r2SCAN gives monoclinic strontium aluminate (remark: signs depend on the cell's orientation) a piezoelectric strain coefficient (d34) of -1.8 pC/N and a piezoelectric strain coefficient (d36) of 3.1 pC/N.

r2SCAN+U and HSE06 predicts that Co₂VO₃(PO₄) (Cm) (remark: signs depend on the cell's orientation) has a piezoelectric strain coefficient (d31) of -4.0 pC/N, a piezoelectric strain coefficient (d32) of 0.9 pC/N, a piezoelectric strain coefficient (d33) of 2.2 pC/N and a piezoelectric strain coefficient (d35) of 6.5 pC/N.

r2SCAN+U and HSE06 gives Mg₃Fe₃(PO₄)₄ (P1) (remark: signs depend on the cell's orientation) a piezoelectric strain coefficient (d21) of 0.0 pC/N, a piezoelectric strain coefficient (d22) of 0.0 pC/N, a piezoelectric strain coefficient (d23) of 0.0 pC/N, a piezoelectric strain coefficient (d24) of 1.4 pC/N, a piezoelectric strain coefficient (d25) of 0.4 pC/N and a piezoelectric strain coefficient (d26) of -0.6 pC/N.

r2SCAN+U and HSE06 predicts that CrSO₄·3H₂O (Cc) (remark: signs depend on the cell's orientation) has a piezoelectric strain coefficient (d11) of -1.4 pC/N, a piezoelectric strain coefficient (d12) of 3.1 pC/N, a piezoelectric strain coefficient (d13) of -1.9 pC/N, a piezoelectric strain coefficient (d15) of -4.9 pC/N, a piezoelectric strain coefficient (d24) of -2.2 pC/N and a piezoelectric strain coefficient (d26) of -1.6 pC/N.

r2SCAN predicts that Cs₂S₂O₆ (cesium dithionate) (P6₃mc) (remark: signs depend on the cell's orientation) has a piezoelectric strain coefficient (d15) of 0.2 pC/N, a piezoelectric strain coefficient (d31) of -1.5 pC/N and a piezoelectric strain coefficient (d33) of 24.2 pC/N.

r2SCAN gives Hf₂RuPdSb₂ (hafnium ruthenium palladium antimonide) (I4̄2d) (remark: signs depend on the cell's orientation) a piezoelectric strain coefficient (d14) of 3.5 pC/N and a piezoelectric strain coefficient (d36) of 4.6 pC/N.

r2SCAN+rVV10 and r2SCAN predicts that Ba3Ca3As4P2 (P-62m) (remark: signs depend on the cell's orientation) has a piezoelectric strain coefficient (d11) of -6.4 pC/N.

r2SCAN gives La₃ZnAlS₇ (lanthanum zinc aluminum sulfide) (P6₃) (remark: signs depend on the cell's orientation) a piezoelectric strain coefficient (d14) of -0.1 pC/N, a piezoelectric strain coefficient (d15) of 4.2 pC/N, a piezoelectric strain coefficient (d31) of 15.5 pC/N and a piezoelectric strain coefficient (d33) of -42.9 pC/N.

r2SCAN+rVV10 and r2SCAN predicts that Ba₂GeS₅ (Cm) (remark: signs depend on the cell's orientation) has a piezoelectric strain coefficient (d31) of -9.7 pC/N, a piezoelectric strain coefficient (d32) of 0.5 pC/N, a piezoelectric strain coefficient (d33) of 10.7 pC/N and a piezoelectric strain coefficient (d35) of 2.5 pC/N.

r2SCAN+rVV10 and r2SCAN gives CdTe (cadmium telluride) (P6₄22) (remark: signs depend on the cell's orientation) a piezoelectric strain coefficient (d14) of 15.9 pC/N.

r2SCAN+U and HSE06 predicts that CaLaFeCrO6 (Pc) (remark: signs depend on the cell's orientation) has a piezoelectric strain coefficient (d31) of 1.3 pC/N, a piezoelectric strain coefficient (d32) of 1.3 pC/N, a piezoelectric strain coefficient (d33) of -3.4 pC/N and a piezoelectric strain coefficient (d35) of -1.9 pC/N.

r2SCAN and PBEsol+U predicts that wurtz-stannite Ag₂MnSnS₄ (remark: signs depend on the cell's orientation) has a piezoelectric strain coefficient (d15) of 11.9 pC/N, a piezoelectric strain coefficient (d24) of 16.7 pC/N, a piezoelectric strain coefficient (d31) of 3.5 pC/N, a piezoelectric strain coefficient (d32) of 5.8 pC/N and a piezoelectric strain coefficient (d33) of -8.3 pC/N.